{"formula": "trigonal As1 Ga2 Sb1", "sg": "No. 156", "xc": "r2SCAN+D4", "formation energy [eV per atom]": -0.28}
{"formula": "Fe2P-type BaCl2", "case": "ε_[0001] = -3%, uniaxial", "xc": "GW (G0W0@PBE)", "theoretical smallest direct gap [eV]": 6.540}
{"formula": "OsCo", "sg": "Pm-3m", "case": "on the lattice of FeCo", "xc": "SCAN", "theoretical band gap [eV]": 0.00}
{"formula": "cubic As1 Si1 V6", "sg": "No. 200", "xc": "WC", "density of states within about 0.2 eV of the Fermi level [states/eV per atom]": 1.040}
{"formula": "orthorhombic Nb1 Si4 Ti2 Zr1", "sg": "No. 47", "case": "ε_[001] = +1.6%, uniaxial", "xc": "DFT-PBE", "density of states within about 0.2 eV of the Fermi level [states/eV per atom]": 0.518}
{"formula": "GaAlN2", "sg": "P3m1", "case": "+1.5% biaxial strain in the (0001) plane", "xc": "MACE-MPA-0+D3(BJ) (machine-learned potential)", "volume [Å³ per atom]": 11.2}
{"formula": "orthorhombic RuTe2", "xc": "DFT (LDA)", "lowest optical phonon at the zone centre (negative if imaginary) [cm⁻¹]": 103.6}
{"formula": "monoclinic Al3 Ga1 In2 N6", "sg": "No. 8", "case": "ε_[100] = -1.2%, uniaxial", "xc": "DFT-PBEsol", "theoretical smallest direct gap [eV]": 1.582}
{"formula": "orthorhombic Hf2 N2 O1", "sg": "No. 36", "case": "using the Ti2N2O cell parameters", "xc": "DFT-PBE", "static dielectric constant": 7.8}
{"formula": "CaPbF4", "sg": "R-3m", "xc": "WC", "bulk modulus [GPa]": 86}
{"formula": "cubic Ba1 Cu1 F3", "sg": "No. 221", "xc": "r2SCAN+D3(BJ)", "remark": "doubtful: the gap is so narrow that the bands may be crossed or inverted", "theoretical smallest direct gap [eV]": 1.121}
{"formula": "hexagonal Al1 C2 Nb3", "sg": "No. 194", "xc": "SevenNet-l3i5 (machine-learned potential)", "volume [Å³ per atom]": 13.7}
{"formula": "orthorhombic Ge1 Si1 Ti2", "sg": "No. 47", "case": "ε_[100] = -0.8%, uniaxial", "xc": "DFT-PBEsol", "density of states within about 0.2 eV of the Fermi level [states/eV per atom]": 0.591, "energy relative to the unstrained cell [meV/atom]": 0.299, "uniaxial stress, positive in tension [GPa]": -1.066}
{"formula": "tetragonal S1 Se1 Zn2", "sg": "No. 115", "case": "P-4m2 ordering, 33% unlike pairs", "xc": "DFT-PBEsol", "theoretical band gap [eV]": 1.55}
{"formula": "orthorhombic Hf3 O8 Zr1", "sg": "No. 38", "xc": "DFT-PBEsol", "electron effective mass [electron masses]": 0.85}
{"formula": "orthorhombic Pt1 Si2 Ti1", "sg": "No. 31", "case": "+3% biaxial strain parallel to (001)", "xc": "LAK", "density of states within about 0.2 eV of the Fermi level [states/eV per atom]": 0.336}
{"formula": "wurtzite SnC", "case": "-0.75% biaxial strain parallel to (0001)", "xc": "GW (G0W0@PBE)", "theoretical band gap [eV]": 1.28}
{"formula": "tetragonal Mo1 O12 W3", "sg": "No. 99", "case": "+1.5% biaxial strain parallel to (001)", "xc": "HSE06@PBE", "theoretical smallest direct gap [eV]": 1.784}
{"formula": "trigonal Mo1 O6 W2", "sg": "No. 156", "xc": "rVV10", "elastic constant C33 [GPa]": 66.31, "elastic constant C44 [GPa]": 13.59, "Poisson's ratio (Hill average)": 0.266}
{"formula": "rhombohedral Hf1 N4 Nb3", "sg": "No. 166", "case": "at a pressure of 6 GPa", "xc": "DFT-PBEsol", "density of states within about 0.2 eV of the Fermi level [states/eV per atom]": 0.385}
{"formula": "trigonal As2 Sn1 Zn1", "sg": "No. 156", "xc": "PET-OMat-S (machine-learned potential)", "formation energy [eV per atom]": -0.15, "lab value": "As2 Sn1 Zn1 (I-42d): formation enthalpy = -58.6 kJ/mol"}
{"formula": "monoclinic Co1 Li2 Mn1 O4", "sg": "No. 13", "xc": "PBE+U", "magnetic moment [μB per atom]": 0.00}
{"formula": "orthorhombic Co1 Ni1 Pt1", "sg": "No. 44", "case": "ε_[100] = +1.5%, uniaxial", "xc": "DFT-PBEsol", "longest distance from Ni to its first shell of neighbours [Å]": 2.661, "mean transverse strain [%]": -0.429}
{"formula": "monoclinic O8 Si3 Sn1", "sg": "No. 5", "xc": "optB88-vdW", "electron effective mass [electron masses]": 0.70}